When Ta4Nb5Pd2 (space group P-1) is calculated with DFT (r2SCAN) (remark: metallic, and in good metals electrons carry most of the heat), the bulk-to-shear modulus ratio is 3.36, the longitudinal speed of sound is 4.65 km/s, the shear-wave speed c_s is 2.15 km/s, the mean acoustic wave velocity is 2.42 km/s, the characteristic Debye temperature Θ is 278 K and the minimum lattice thermal conductivity is 0.74 W m⁻¹ K⁻¹.

We ran r²SCAN+rVV10 on thallium mercury telluride (Tl2Hg3Te4) (space group C2/c) and found that its bulk-to-shear modulus ratio is 1.97, its longitudinal speed of sound is 2.18 km/s, its shear-wave speed c_s is 1.20 km/s, its mean acoustic wave velocity is 1.34 km/s, its characteristic Debye temperature Θ is 125 K and its minimum lattice thermal conductivity is 0.25 W m⁻¹ K⁻¹.

We ran DFT (r2SCAN) on the Sr-Pd compound SrPd3 (space group R-3m) (remark: metallic, and in good metals electrons carry most of the heat) and found that its bulk-to-shear modulus ratio is 2.83, its longitudinal speed of sound is 4.18 km/s, its shear-wave speed c_s is 2.05 km/s, its mean acoustic wave velocity is 2.30 km/s, its characteristic Debye temperature Θ is 255 K and its minimum lattice thermal conductivity is 0.64 W m⁻¹ K⁻¹.

We ran DFT (r2SCAN) on the Ti-Ni-Cu compound Ti3Ni2Cu3 (space group P-62m) (remark: metallic, and in good metals electrons carry most of the heat) and found that its bulk-to-shear modulus ratio is 2.57, its longitudinal speed of sound is 5.75 km/s, its shear-wave speed c_s is 2.91 km/s, its mean acoustic wave velocity is 3.26 km/s, its characteristic Debye temperature Θ is 409 K and its minimum lattice thermal conductivity is 1.1 W m⁻¹ K⁻¹.

We ran DFT (r2SCAN) on the Ca-Mg-Pd compound Ca2Mg3Pd2 (space group C2/m) (remark: metallic, and in good metals electrons carry most of the heat) and found that its bulk-to-shear modulus ratio is 2.18, its longitudinal speed of sound is 4.59 km/s, its shear-wave speed c_s is 2.45 km/s, its mean acoustic wave velocity is 2.74 km/s, its characteristic Debye temperature Θ is 287 K and its minimum lattice thermal conductivity is 0.66 W m⁻¹ K⁻¹.

When BiGe4Te5 (space group Immm) is calculated with r²SCAN+rVV10 (remark: metallic, and in good metals electrons carry most of the heat), the bulk-to-shear modulus ratio is 3.44, the longitudinal speed of sound is 3.23 km/s, the shear-wave speed c_s is 1.48 km/s, the mean acoustic wave velocity is 1.67 km/s, the characteristic Debye temperature Θ is 164 K and the minimum lattice thermal conductivity is 0.38 W m⁻¹ K⁻¹.

When samarium ruthenium germanide (SmRuGe) (space group Pnma) is calculated with DFT (r2SCAN) (remark: metallic, and in good metals electrons carry most of the heat), the bulk-to-shear modulus ratio is 2.43, the longitudinal speed of sound is 4.54 km/s, the shear-wave speed c_s is 2.34 km/s, the mean acoustic wave velocity is 2.62 km/s, the characteristic Debye temperature Θ is 291 K and the minimum lattice thermal conductivity is 0.71 W m⁻¹ K⁻¹.

When FePd6Au2 (space group C2/m) is calculated with DFT (r2SCAN) (remark: metallic, and in good metals electrons carry most of the heat), the bulk-to-shear modulus ratio is 3.42, the longitudinal speed of sound is 4.33 km/s, the shear-wave speed c_s is 1.99 km/s, the mean acoustic wave velocity is 2.24 km/s, the characteristic Debye temperature Θ is 269 K and the minimum lattice thermal conductivity is 0.75 W m⁻¹ K⁻¹.